Computed values

1T-Ta2CS2 (P-3m1), 2D slab, 1-layer by LDA (remark: doubtful: it includes the strain energy of another functional's geometry) => formation energy -1.1 eV per atom
Tl2HfSe3 (P21/m), (010) surface, 4.0 Å film by HSE06 => mean distance to the nearest neighbour 2.693 Å, distance between the film's outermost nuclei 3.026 Å, shortest distance between two atoms 2.478 Å
Ru3Co4Ge2Si2 (P3m1), Fe substituting for Ru (Fe(Ru)) (7-fold site), sublattice concentration 1/9 by PBEsol+DMFT => largest lasting moment of a d shell in the paramagnet 1.360 μB, largest instantaneous moment of a d shell 2.125 μB
L10 VRh, Mo substituting for vanadium (Mo(V)), sublattice concentration 1/16 by HISS => density of states within about 0.4 eV of the Fermi level 0.600 states/eV per atom
Fe2Pt5Ni3 (P4/mmm) by HSE06 => density of states within about 0.4 eV of the Fermi level 0.389 states/eV per atom, spin polarisation near the Fermi level -45.17 %, largest spin moment on one atom 3.543 μB
Al6BP7 (R3m), As substituting for P (As(P)) (site 4 of 7), sublattice concentration 1/21 by LDA => calculated widest gap near the Fermi level 1.025 eV, calculated gap between filled and empty levels 1.025 eV
LaVO3 (Pnma) by r²SCAN (remark: not the ground state) => net magnetic moment 0.4 μB per atom
ordered In0.5Ga0.5Se (P3m1), 2D slab, 2-layer slab by vdW-DF-cx => ionization potential 5.8 eV
Nb5W4 (I4/mmm), (100)-oriented surface, 9.7 Å slab by PBEsol => work function 4.1 eV
Ta2NbMoB4 (Amm2), neutral B vacancy (site 2 of 3), 24-atom cell, from the pure elements by r²SCAN+SOC (remark: doubtful: it includes the strain energy of another functional's geometry) => formation energy 1.9 eV
NaGeSbO5 (C2/c), N substituting for O (N(O)) (site 2 of 3), sublattice concentration 1/20 by PBEsol => substitution energy 4.8 eV
Au3Cu5Sn8 (P3m1), neutral vacant Au site (Vac(Au)) (site 1 of 3), 48-site supercell, all Δμ = 0 relative to the elemental phases by BEEF-vdW (remark: doubtful: it includes the strain energy of another functional's geometry) => formation energy 0.4 eV
In3Cu2Co2Sb3 (P3m1) by PBEsol => calculated band gap 0.0 eV
Mn4CuS8 (F-43m), (001)-oriented surface, 13.8 Å slab by WC (remark: not the ground state) => density of states within about 0.2 eV of the Fermi level 0.378 states/eV per atom, spin polarisation near the Fermi level -18.68 %, largest spin moment on one atom 3.450 μB
In2AlNP2 (Imm2) by PBEsol => bulk modulus 91 GPa
ZrTiS2Se2 (P2/m), 2D slab, 2-layer slab by rev-vdW-DF2 => density of states within about 0.2 eV of the Fermi level 0.119 states/eV per atom
M-type LuTaO4, H substituting for O (H(O)) (3-fold site), 6.25% H substitution by r²SCAN => lattice constant a 6.854 Å, lattice constant b 10.81 Å, lattice constant c 5.044 Å, mean distance from the doped site to its nearest neighbour 1.873 Å, change in volume per atom -0.583 %
Cs2SiH2F4 (C2/m), (010)-oriented surface, 8.8 Å slab by optB88-vdW => electron affinity 1.4 eV
MgZr6N (P-1), Hf substituting for Zr (Hf(Zr)) (14-fold site), sublattice concentration 1/18 by r²SCAN+SOC (remark: doubtful: it includes the strain energy of another functional's geometry) => substitution energy 0.1 eV
Sc5Sn3 (P63/mcm), Ga substituting for Sn, 1 in 12 by LDA (remark: doubtful: it includes the strain energy of another functional's geometry) => substitution energy 0.5 eV
KSb (P21/c), Sr substituting for K (next to 2 K and 7 Sb), 1 in 16 by SCAN (remark: doubtful: it includes the strain energy of another functional's geometry) => substitution energy -0.2 eV
CaAg2SnS4 (I-42m), (100)-oriented surface, 15.3 Å slab by PBEsol => calculated band gap 1.2 eV
MgAg5Ga6 (C2/m), (010)-oriented surface, 13.2 Å slab by r²SCAN+D3(BJ)-ATM => surface energy 0.9 J/m²
LaPd2Ga2 (P4/nmm), (100) surface, 4.4 Å film by PBEsol => calculated band gap 0.0 eV